First-principles data

Q: What does AM05 give for H-site F in Li4RhH4 (No. 87) (1 in every 16 substituted)?
A: The near-Fermi-level density of states (DOS, window half-width ≈ 0.4 eV) is 0.138 states/eV per atom.

Task: estimate the r2SCAN+SOC result for MoB-type WB(110) (film thickness 6.6 Å).
Answer: near-Fermi-level density of states (DOS, window half-width ≈ 0.4 eV) 0.377 states/eV per atom

Q: What does rSCAN give for Nb-site Ta (site 1 of 2) in NbTiSiGe (No. 47) (x_Ta = 25%)?
A: The near-Fermi-level density of states (DOS, window half-width ≈ 0.4 eV) is 0.455 states/eV per atom.

Task: estimate the r2SCAN+rVV10 result for Hf2CN (No. 123).
Answer: near-Fermi-level density of states (DOS, window half-width ≈ 0.4 eV) 0.210 states/eV per atom

Q: What does PBEsol give for N-site O (next to 2 Nb and 4 Ta) in TaNbN2 (No. 25) (x_O = 12.5%) (remark: doubtful)?
A: The near-Fermi-level density of states (DOS, window half-width ≈ 0.4 eV) is 0.165 states/eV per atom.

Task: estimate the PBEsol result for TaNbN (P31m).
Answer: near-Fermi-level density of states (DOS, window half-width ≈ 0.4 eV) 0.401 states/eV per atom

Task: estimate the PBE result for N-site O (next to 6 Mo) in TiMo3N4 (No. 187) (+1.5% (0001) epitaxial strain, dopant fraction 1/16).
Answer: near-Fermi-level density of states (DOS, window half-width ≈ 0.4 eV) 0.497 states/eV per atom

Q: What does r2SCAN give for MnP-type NiSi (Pnma)?
A: The near-Fermi-level density of states (DOS, window half-width ≈ 0.4 eV) is 0.263 states/eV per atom.

Q: What does r2SCAN+rVV10 give for NbMoSe4 (No. 187) (remark: doubtful)?
A: The near-Fermi-level density of states (DOS, window half-width ≈ 0.4 eV) is 0.376 states/eV per atom.

Q: What does AM05 give for a neutral Co interstitial in fluorite-type CoSi2 (Fm-3m) (24-atom cell)?
A: The near-Fermi-level density of states (DOS, window half-width ≈ 0.4 eV) is 0.347 states/eV per atom.

Q: What does PBE give for C15 CaRh2?
A: The near-Fermi-level density of states (DOS, window half-width ≈ 0.4 eV) is 1.044 states/eV per atom.

Task: estimate the PBE+D3(BJ) result for Te-site S in Hf3Se4Te2 (No. 164) (1 in every 8 substituted).
Answer: near-Fermi-level density of states (DOS, window half-width ≈ 0.4 eV) 0.175 states/eV per atom